| crystal | case | method | remark | soft-mode frequency ωs in the a direction [1/cm] | soft-mode wavenumber along b [1/cm] | soft TO mode frequency for E ∥ c [1/cm] | proportion of the ionic dielectric response along a arising from the soft phonon | fractional soft-mode contribution to ε_ion along b | soft-mode dielectric strength normalised to the sum over all polar phonons (E ∥ c) |
|---|---|---|---|---|---|---|---|---|---|
| rutile-phase TiO2 with 1 substitutional Zr on the Ti sublattice per 8-formula-unit supercell | (110) film clamped to the lattice of MoO2, space group Cm, the ideal rutile cell's axes a ≤ b | PBEsol | the same calculation in r2SCAN+rVV10 missed its lab check; for one orientation of the dopants; the cell is polar, so this may be a frozen ferroelectric's response; r2SCAN+rVV10 missed a lab check of how strain shifts anatase's soft mode; undoped rutile TiO2 comes out much too soft | 160 | 160 | 133 | 0.61 | 0.61 | 0.11 |
| perovskite SrTiO3 with 1 Mg and 2 Nb both substituting for Ti per 8 formula units | lowest arrangement found, stress-free, space group P1, pseudocubic axes a ≤ b ≤ c | LDA | the same calculation in r2SCAN+rVV10 missed its lab check; the cell is polar, so this may be a frozen ferroelectric's response; omits the quantum motion that keeps real SrTiO3 non-polar | 70 | 70 | 137 | 0.25 | 0.59 | 0.30 |
| rutile TiO2 with 4 La for Ti and 2 O vacancies in 8 formula units | lowest arrangement found, stress-free, space group Cc, the ideal rutile cell's axes a ≤ b | r²SCAN+rVV10 | this method missed its lab check; the rutile cell is probably only metastable; the rutile cell is partly reconstructed; undoped rutile TiO2 comes out much too soft | 123 | 123 | 142 | 0.15 | 0.15 | 0.20 |
| SrTiO3 (perovskite, 8 f.u. cell, 3 Ba in place of Sr) | one quasi-random cell, stress-free, space group Cm, pseudocubic axes a ≤ b ≤ c | PBEsol | the same calculation in r2SCAN+rVV10 missed its lab check; the cell is polar, so this may be a frozen ferroelectric's response; omits the quantum motion that keeps real SrTiO3 non-polar | 91 | 93 | 93 | 0.22 | 0.13 | 0.13 |
| perovskite BaTiO3 with 1 Ca for Ba in 8 formula units | stress-free, space group Cm, pseudocubic axes a ≤ b ≤ c | PBEsol | the same calculation in r2SCAN+rVV10 missed its lab check; functionals give different space groups; the cell is polar, so this may be a frozen ferroelectric's response | 79 | 79 | 79 | 0.10 | 0.10 | 0.21 |
| perovskite phase of LaScO3 | (001) film at -2% biaxial strain, space group P21/m, pseudocubic axes a ≤ b | r²SCAN+rVV10 | this method missed its lab check; r2SCAN+rVV10 missed a lab check of how strain shifts anatase's soft mode | 172 | 150 | 172 | 0.10 | 0.51 | 0.43 |
| magnesium-doped anatase TiO2 (16 f.u. cell, 1 Ti → Mg, 1 additional Mg inserted interstitially) | lowest arrangement found, stress-free, space group Pmm2, the ideal anatase cell's axes a ≤ b | PBEsol | the same calculation in r2SCAN+rVV10 missed its lab check; the cell is polar, so this may be a frozen ferroelectric's response | 44 | 165 | 332 | 0.54 | 0.21 | 0.64 |
| perovskite phase of LaLuO3 | (001) film at +3% biaxial strain, space group P21/m, pseudocubic axes a ≤ b | PBEsol | the same calculation in r2SCAN+rVV10 missed its lab check; r2SCAN+rVV10 missed a lab check of how strain shifts anatase's soft mode | 70 | 69 | 121 | 0.20 | 0.36 | 0.13 |